r2SCAN+rVV10 gives a gain peak (mostly the O-H stretch of weakly hydrogen-bonded OH bonded to two Zn) in the infrared difference spectrum (after less before, reacting groups only, field normal to the surface, 20 cm-1 line width) of the step O-AlCl2* + H2O → O-AlCl(OH)* + HCl (earlier: AlCl3 monomer binds at O-H and loses Cl as HCl) on amorphous InGaZnO$_{4}$ slab bearing 6.9 OH per square nanometer of surface (cell area 1.2 nm²) (remark: not checked against measurements; one small patch, and a learned potential made the glass; noisy force constants; the product may have lower forms) an infrared intensity gained (per cell, as that of one line of the same height) of 12 km/mol. r2SCAN+rVV10 predicts that a gain peak (mostly the N-H stretch of NH bonded to C and Hf) in the infrared difference spectrum (after less before, reacting groups only, field normal to the surface, 20 cm-1 line width) of the step O-HfCl3* + MeNH2 → O-HfCl2(NHMe)* + HCl (earlier: HfCl4 binds at O-H and loses Cl as HCl) on α-cristobalite SiO$_{2}$(101) with a single-silanol density of 4.9 nm⁻² (cell area 1.6 nm²) (remark: not checked against measurements; the product may have lower forms) has an infrared intensity gained (per cell, as that of one line of the same height) of 4.3 km/mol. r2SCAN+rVV10 gives a gain peak (mostly the N-C stretch of CH3 bonded to N) in the infrared difference spectrum (after less before, reacting groups only, field normal to the surface, 20 cm-1 line width) of the step Ge-H* + Hf(NEtMe)4 → Ge-NEtMe* + HfH(NEtMe)3 on (2×1)-reconstructed Ge(100) surface with each dimer atom capped by a single H (cell area 1.3 nm²) (remark: not checked against measurements; the product may have lower forms) an infrared intensity gained (per cell, as that of one line of the same height) of 10 km/mol. r2SCAN+rVV10 predicts that a gain peak (mostly the Si-H stretch of SiH bonded to three Si) in the infrared difference spectrum (after less before, reacting groups only, field normal to the surface, 20 cm-1 line width) of the step SiH3Cl(g) → SiH2Cl* + H* (at neighbouring atoms of two dimers in one row (bare Si and bare Ge)) on clean Si(001)-(2×1) surface (cell area 2.4 nm²) (remark: not checked against measurements; the product may have lower forms) has an infrared intensity gained (per cell, as that of one line of the same height) of 12 km/mol.